First-principles data

Compound & Space group & Case & Theory & Remark & Result \\
\hline
magnesium metasilicate & R3c & (11$\bar{2}$0)-oriented surface, film thickness 7.3 Å & PBEsol+D3(BJ) & - & ionization energy 6.56 eV \\
KMo3S3 & P63/m & (0001) surface, 8.8 Å film & HSE06 & - & ionization energy 4.38 eV \\
Au$_2$CuSn & P4mm & (110)-oriented surface, film thickness 10.1 Å & PET-OMAD-S (machine-learned potential) & - & surface energy 0.56 J/m2 \\
Si7Ge & P-43m & neutral Si vacancy (next to 1 Ge and 3 Si), 32-atom cell & MS2 & - & largest spin moment on one atom 0.162 μB \\
ordered NbAs$_{0.5}$P$_{0.5}$ & Imm2 & (010)-oriented surface, film thickness 6.9 Å & PET-OMat-S (machine-learned potential) & - & surface energy 2.31 J/m2 \\
rock-salt ZrN & Fm-3m & O substituting for N, 1 in 16 & r2SCAN & - & substitution energy -1.47 eV \\
spinel magnesium indium oxide & Fd$\bar{3}$m & - & PBEsol & - & energy of formation -2.05 eV/atom \\
L10 MnGa & P4/mmm & - & PBE & - & density of states within about 0.2 eV of the Fermi level 0.447 states/eV per atom; mean Fermi velocity 5.310 10⁵ m/s; spin polarisation near the Fermi level -26.59 %; largest spin moment on one atom 2.290 μB \\
MoRu3 & P63/mmc & (0001) surface, 6.5 Å film & PBE & - & work function 4.81 eV \\
K$_2$Be$_2$AsP & P$\bar{6}$m2 & Ge-on-As substitution, 1 in every 4 substituted & MACE-MPA-0+D3(BJ) (machine-learned potential) & - & substitution energy 1.85 eV \\
As2SeS2 & - & sheet & PET-OMat-S+D3(BJ) (machine-learned potential) & doubtful: it relaxed to a cell whose proportions differ from the given one's by over 8% & energy of mixing from As2S3 and As2Se3 as such sheets 4.941 meV/atom \\
WGeSi & I4mm & - & PBEsol & - & volume 14.1 Å³/atom \\
CrAsS$_4$ & - & 2D sheet & r2SCAN & not the ground state & electron affinity 5.49 eV \\
Si$_2$GeN$_4$ & P2$_1$/m & - & LDA & - & volume 10.9 Å³/atom \\
NiAs-type magnesium telluride & P6$_3$/mmc & (10$\bar{1}$0)-oriented surface, film thickness 11.0 Å & PBE & - & electron affinity 4.26 eV \\
CoAuSb4 & P2/m & (110) surface, 6.3 Å film & PBE & - & work function 4.37 eV \\
HfZrO4 & Cmmm & Bi substituting for Zr, 1 in 4 & PBEsol & doubtful & net spin moment of the cell 0.499 μB; largest spin moment on one atom 0.101 μB \\
indium monotelluride & - & Zn-on-In substitution in a sheet, 1 in every 18 substituted & PBEsol & - & work function 5.18 eV \\
ordered InSe$_{0.5}$S$_{0.5}$ & Pm & - & r²SCAN+D3(BJ) & - & volume 28.2 Å³/atom \\
L10 CuNi & - & Pd-on-Ni substitution, 1 in every 16 substituted & r²SCAN+rVV10 & - & substitution energy -0.17 eV \\
Al2GeSiO7 & Cm & - & PBE & doubtful: it includes the strain energy of another functional's geometry & energy of formation -2.40 eV/atom \\
NaCd3 & Fm-3m & neutral Cd vacancy (next to 8 Cd), 32-atom cell & PBE & - & mean outward shift of the defect site's first shell of neighbours -0.156 Å; largest shift of a host atom 0.156 Å \\
HfTaC$_2$ & R$\bar{3}$m & neutral C vacancy, 28-atom supercell & PBEsol & - & mean outward shift of the defect site's first shell of neighbours 0.079 Å; largest shift of a host atom 0.097 Å \\
tungsten diselenide & - & neutral W vacancy in a sheet, 36-atom supercell & HSE06 & doubtful & net spin moment of the cell 0.000 μB \\